Simulation summary

Within HSE06 multiphonon and radiative capture in SRH statistics, Hg in a 800 nm thick Ga21In15N36 layer doped to 4 × 10¹⁷ cm⁻³ is found to have a log10(τ_SRH) of -6.02 s.

Within HSE06 multiphonon and radiative capture coefficients in Shockley-Read-Hall statistics, Sr in 4 nm of Ga18In18N36 is found to have a log10(τ_SRH) of -8.83 s.